{"compound": "TlNi3S3", "space_group": "R-3", "method": "r²SCAN+rVV10", "heat of formation [eV atom⁻¹]": -0.40}
{"compound": "Ta4Ga2N", "space_group": "Pbam", "method": "r²SCAN+rVV10", "heat of formation [eV atom⁻¹]": -0.57}
{"compound": "tungsten sulfide selenide", "space_group": "P-3m1", "system": "scheme: MBD-FI, parts: layers", "method": "HSE06 without dispersion (on r²SCAN+rVV10's structures)", "exfoliation energy per unit area from dispersion-uncorrected HSE06 [meV/Å²]": -2.8}
{"compound": "(210)-oriented NbPtSi surface", "space_group": "Pnma", "method": "DFT-r2SCAN", "remark": "on (210), with the saddle 0.57 eV below the gas", "activation barrier E_a for dissociative adsorption of H2O(g) calculated with the r2SCAN functional [eV]": 0.00}
{"compound": "CsPrHgTe3", "space_group": "Cmcm", "method": "r²SCAN+rVV10", "remark": "4f moments left out", "magnetic moment [μB/atom]": 0.00}
{"compound": "Nb4Rh", "space_group": "R-3m", "method": "DFT-r2SCAN", "mass density [g/cc]": 9.24, "E_hull (compound itself excluded from the hull) [meV per atom]": 81, "cohesive energy (E_coh) [eV atom⁻¹]": 6.39, "total DOS at the Fermi energy [per eV per atom]": 0.76}
{"compound": "Ge2Te3", "space_group": "C2/m", "method": "r²SCAN+rVV10", "rigidity modulus [GPa]": 6, "Young's modulus E [GPa]": 16}
{"compound": "α-tricalcium dinitride", "method": "DFT-r2SCAN", "heat of formation [eV atom⁻¹]": -0.95, "measured": "formation enthalpy -455.6 kJ/mol"}
{"compound": "Cu7Ti10S20", "space_group": "Cm", "method": "r²SCAN+rVV10", "cell volume per atom [Å3/atom]": 17.2}
{"compound": "Sr2CaWO6", "space_group": "Pmmn", "method": "DFT-HSE06", "minimum direct CB1–CB2 splitting near the CBM (HSE06, up to 5 eV) [eV]": 0.00}
{"compound": "K2Mn3F8", "space_group": "C2/m", "method": "r²SCAN+U", "cell volume per atom [Å3/atom]": 16.6}
{"compound": "(010)-oriented Sc3MgIn surface", "space_group": "Cmcm", "method": "DFT-r2SCAN", "surface energy σ [J/m²]": 1.15}
{"compound": "diboron trioxide-I", "method": "r²SCAN+rVV10", "bulk modulus B [GPa]": 60, "measured": "B2O3 (amorphous): bulk modulus 12.1 GPa (293 K)"}
{"compound": "MgZn2P2", "space_group": "P-3m1", "method": "r²SCAN+rVV10", "heat of formation [eV atom⁻¹]": -0.48}
{"compound": "Zn2BeO3", "space_group": "Imm2", "method": "DD-RSH-CAM with spin-orbit coupling", "computed difference between the lowest direct and fundamental band gaps (E_dir − E_g) in DD-RSH-CAM [eV]": 0.00}
{"compound": "chalcopyrite ZnSnP2", "space_group": "I-42d", "system": "(103) surface", "method": "r²SCAN+rVV10", "surface energy σ [J/m²]": 1.05}
{"compound": "Ba8Ag7InTe8F8", "space_group": "I-4m2", "method": "r²SCAN+rVV10", "heat of formation [eV atom⁻¹]": -2.17}
{"compound": "(103)-oriented Nb3Mo surface", "space_group": "P4/mmm", "method": "DFT-r2SCAN", "surface energy σ [J/m²]": 2.56}
{"compound": "(21-31)-oriented Zr2Mn3Ni surface", "space_group": "R-3m", "method": "DFT-r2SCAN", "surface energy σ [J/m²]": 2.08}
{"compound": "LuGaO3", "space_group": "P6_3cm", "method": "G0W0@r²SCAN", "computed G0W0 band gap [eV]": 5.25}
{"compound": "tungsten(VI) nitride chloride", "space_group": "P-1", "method": "r²SCAN+D4", "mass density [g/cc]": 4.01, "E_hull (compound itself excluded from the hull) [meV per atom]": -6}
{"compound": "YInSe3", "space_group": "R3m", "method": "r²SCAN+rVV10", "area-normalized exfoliation energy [meV/Å²]": 24.4}
{"compound": "(001)-oriented Sc2GeTe4 surface", "space_group": "C2/m", "method": "r²SCAN+rVV10", "surface energy σ [J/m²]": 0.39}
{"compound": "clinopyroxene MgFeSi2O6", "space_group": "C2/c", "method": "DFT-r2SCAN", "cell volume per atom [Å3/atom]": 10.2}